Simulation summary

the acid–base equilibrium [TiO(C₂H₄O₂)(H₂O)₄]²⁺ ⇌ H⁺ + [TiO(C₂H₃O₂)(H₂O)₄]⁺ in aqueous medium (ligand, in any protonation state: acetate) was studied in r2SCAN-D4/SMD//B3LYP-D4 with no outer waters and a literature proton hydration energy (remark: the same calculation in ωB97M-V/SMD missed its lab check; the method's mean absolute error on like measurements is 4.0 log units), where its acid ionization constant (pK_a) at 25 °C equals -7.8.
Within rev-vdW-DF2, isolated magnesium adatom on an unsupported 2H-WSe₂ monolayer (remark: such values missed their lab check) is found to have a (0/+) CTL above the VBM of 0.30 eV, a (0/+) CTL below the CBM of 1.30 eV and a (+1/0) charge transition level relative to the vacuum level of -5.02 eV.
Cr hopping between interstitial positions in AlN (path: the lowest for long-range travel within one plane, charge 0) was studied in HSE06 (remark: a change of spin could lower the barrier; the supercell may bias an open shell's anisotropy; not checked against measurements), where its slope of migration energy vs. tensile biaxial strain in the (001) plane equals 35 meV/%, its min. dE_m/dε over orientations (uniaxial stress ∥ [100], tensile ε > 0) equals -6 meV/% and its upper limit over orientations of the slope of hopping barrier versus tensile strain, uniaxial loading along [100] equals 48 meV/%.
AlN:Zn,W (6.25 and 2.08 cat%, respectively), layered hexagonal structure with the layers fixed flat (fully relaxed, single Al₄₄Zn₃WN₄₈ SQS) was studied in LDA (remark: not checked against measurements), where its relative energy with respect to the wurtzite phase equals 170.5 meV per formula unit.
The bound F–vacancy pair, with the vacancy on the Al site, in IrAl (Pm-3m) (F adjacent to 8 Ir and 6 Al) was studied in r²SCAN (remark: the real crystal is probably full of vacancies, unlike this ideal one), where its minimum F-Ir distance equals 2.67 Å, its minimum F-Al distance equals 2.93 Å and its F offset from the closest perfect-lattice Al position (a vacancy) equals 0.00 Å.
wurtzite AlN with Sc on 33.3% of the cation sites, with the dopants filling whole columns along c (stress-free, Al32Sc16N48 cell, single domain) was studied in HSE06, where its piezoelectric coefficient d33 equals 18.8 pm/V, its piezoelectric coefficient d31 equals -6.9 pm/V, its piezoelectric coefficient d15 equals -2.4 pm/V and its d33,f piezo coefficient of a clamped thin film (c-axis direction) equals 10.74 pm/V.
the reaction CCCCHO* → CCCCO* + H* on Ru(10-11) was studied in RPBE//rev-vdW-DF2, where its Ea from the adsorbed reactant equals 0.70 eV.
Within r2SCAN+rVV10, F-substituted monolayer MoS₂ with 8.6 S atoms per nm² replaced (1.40 nm² surface cell) (remark: a rebuilt layer, which a real surface needn't reach; from a provisional projection) is found to have an initial mean ICOHP of intact Mo–S backbonds, surface Mo later bonded to 2 added F of -3.46 eV and a ⟨ICOHP⟩ of intact Mo–S backbonds, after modification, surface Mo with 2 added F of -3.54 eV.